Calculated properties

CdSnCl4 (space group C2/m)
functional: WC
CBM effective mass: 0.64 mₑ

VSiO$_{4}$ (space group I4$_{1}$md)
functional: DFT (PBEsol)
CBM effective mass: 1.76 mₑ

Zn$_{4}$BeTe$_{5}$ (space group I-4m2)
functional: vdW-DF-cx
CBM effective mass: 0.10 mₑ

ilmenite-type MgSnO3 (space group R-3), at 2.5 GPa
functional: GLLB-SC
CBM effective mass: 0.38 mₑ

Sc5InN6 (space group Cmmm), +1.5% biaxial strain in the (100) plane
functional: DFT (PBE)
CBM effective mass: 0.28 mₑ

RuLaCa$_{2}$O$_{6}$ (space group R-3)
functional: DFT (r2SCAN)
remark: not the ground state
CBM effective mass: 1.00 mₑ

Re2O4Cl5 (space group P1), +0.75% biaxial strain in the (001) plane
functional: DFT (PBEsol)
remark: doubtful
CBM effective mass: 3.82 mₑ

InSe, sheet, +4% uniaxial strain along a shortest lattice vector
functional: DFT (PBE)
CBM effective mass: 0.38 mₑ

AlGaAs$_{2}$ (space group P3m1), at 1.5 GPa
functional: PBE+D4
CBM effective mass: 0.06 mₑ

Ba3Ti2O7 (space group Fmm2), +1% biaxial strain in the (001) plane
functional: DFT (PBEsol)
CBM effective mass: 0.91 mₑ

Al$_{2}$Mg$_{3}$N$_{4}$ (space group C2/c), ε = +2.4% along [100], all other strain components zero
functional: DFT (PBE)
CBM effective mass: 0.25 mₑ

Ge$_{5}$SnN$_{8}$ (space group Pm)
functional: DFT (r2SCAN)
CBM effective mass: 0.21 mₑ

SnSi$_{2}$O$_{6}$ (space group C2/c)
functional: DFT (r2SCAN)
CBM effective mass: 0.49 mₑ

Fe$_{2}$ZnMgF$_{10}$ (space group C2)
functional: DFT (PBEsol)
remark: not the ground state; doubtful
CBM effective mass: 5.01 mₑ

AlRbSiO$_{4}$ (space group P6$_{3}$), same cell size and shape as KAlSiO$_{4}$
functional: DFT (PBE)
CBM effective mass: 0.46 mₑ

Tl6SiGeF14 (space group Cmmm), at 3 GPa
functional: DFT (PBEsol)
CBM effective mass: 0.47 mₑ

Sn$_{3}$MgO$_{4}$ (space group Pmm2), at 4.5 GPa
functional: rev-vdW-DF2
remark: doubtful: the gap is so narrow that the bands may be inverted
CBM effective mass: 0.36 mₑ

Zn$_{2}$HgCdS$_{4}$ (space group P3m1), at 8 GPa
functional: r²SCAN+D3(BJ)
CBM effective mass: 0.16 mₑ

Zn$_{4}$PbSeTe$_{4}$ (space group R3m)
functional: DFT (PBEsol)
CBM effective mass: 0.63 mₑ

HfZrSe4, sheet, -1.5% uniaxial strain along a shortest lattice vector
functional: DFT (PBEsol)
remark: doubtful: the gap is so narrow that the bands may be inverted
CBM effective mass: 0.27 mₑ

GeSiN2O (space group Cc), +1% uniaxial strain along [010]
functional: BLYP
CBM effective mass: 0.50 mₑ

Zr3HfO8 (space group P-4m2), -1% biaxial strain in the (001) plane
functional: DFT (PBEsol)
CBM effective mass: 0.84 mₑ

HfSiO$_{4}$ (space group P321)
functional: DFT (PBEsol)
CBM effective mass: 0.66 mₑ

Mo$_{2}$Se$_{3}$Te (space group P3m1), under biaxial strain of +1% in the (0001) plane, other dimensions fixed
functional: PBE+D3(BJ)
CBM effective mass: 0.56 mₑ